Calculated properties

Crystal; System; Functional; Remark; Final-state shift ΔEFS(Si 2p) from the mean line inside defect-free Si [eV]
1.5% biaxially compressed SiO2/Si(001); "Si atom (bonded to 4 Si at 2.34 to 2.58 Å; 2.1 Å from the defect's centre; 6.3 Å into the Si from the interface) at a Si vacancy (charge -1; spin moment 1 μB; 7.7 Å into the Si from the interface) in a stack"; PBEsol ΔSCF on HSE06 geometries; "atoms' shifts narrowly missed their lab check; one small model of the interface; the frozen core made Si's shifts 12% too large in test molecules"; -0.16